Calculated properties

Compound & Space group & System & Method & a [Å] & c-axis length [Å] & Average nearest-neighbor distance at the 3-coordinate dopant site [Å] & ΔV$_{atom}$/V$_{atom}$ [%] \\
\hline
trigonal Sn$_2$S$_3$Se & P3m1 & phosphorus atom occupying a sulfur lattice site (site 3 of 3), 1/12 substitution & PBE+D3(BJ) & 3.696 & 11.83 & 2.586 & -0.290 \\